ordered Si0.5Ge0.125Sn0.375 [P2, No. 3], V_Ge^{×}, 32-atom cell, from the pure elements; GGA-PBE; formation energy 1.6 eV
CsRbSnCl6 [F-43m, No. 216], V_Sn^{×}, 36-atom cell, from the pure elements; GGA-PBEsol; formation energy 7.6 eV
manganese thiochromite [Fd-3m, No. 227], S_i^{×}, 28-atom cell, from the pure elements; PET-OMat-S (machine-learned potential); formation energy 1.8 eV
YSc2N3 [P-3m1, No. 164], N_i^{×}, 24-atom cell, from the pure elements; PET-OMat-S (machine-learned potential); formation energy 3.1 eV
Ti2HfCN2 [P3m1], neutral Hf vacancy, 24-atom cell, from the pure elements; vdW-DF2 (remark: doubtful: it includes the strain energy of another functional's geometry); formation energy 3.0 eV
FeCo2Ni [P3m1, No. 156], V_Co^{×} (next to 9 Co and 3 Fe), 36-atom cell, from the pure elements; PET-OMat-S (machine-learned potential); formation energy 1.8 eV
tetragonal lead titanate, V_O^{×} (next to 1 Ti), 30-atom cell, from the pure elements; DFT-LDA (remark: doubtful: it includes the strain energy of another functional's geometry); formation energy 5.3 eV
Zr3CN2 [P-1, No. 2], V_Zr^{×} (next to 2 C and 4 N), 24-atom cell, from the pure elements; PET-MAD-S 1.6 (machine-learned potential); formation energy 5.0 eV